At the hybrid DFT (HSE06) level, the (100) surface of Cd2OSe (Cmc21) (3.7 Å film) (remark: doubtful: it includes the strain energy of another functional's geometry) shows an E_surf of 0.25 J m⁻².

According to hybrid DFT (HSE06), orthorhombic Mg-Pd-Ag compound MgPd₆Ag₅ (010) (Cmmm, #65) (18.0 Å film) (remark: doubtful: it includes the strain energy of another functional's geometry) has an E_surf of 1.09 J m⁻².

At the PET-OMat-S (machine-learned potential) level, tetragonal Ti-Ru-Pd compound Ti₅Ru₄Pd (101) (P4/mmm, #123) (9.0 Å film) shows an E_surf of 2.52 J m⁻².

At the DFT (PBEsol) level, the (010) surface of TaW4Mo (P21/m) (8.9 Å film) shows an E_surf of 3.40 J m⁻².